Calculated properties

Task: estimate the PET-OMat-S (machine-learned potential) result for Co2 Mo1 (Immm, No. 71) (+1% (001) biaxial strain).
Answer: minimum optical phonon frequency ω_min at the Γ point (imaginary modes negative) 128.0 cm^-1